AM05 run on Fe3NiB2 (Fmm2) finished: magnetization M = 1.0 μB per atom
HSE06+D3(BJ) run on RbNaPb2Cl6 (#123), pressure: 1.5 GPa finished: calculated lowest direct bandgap = 2.081 eV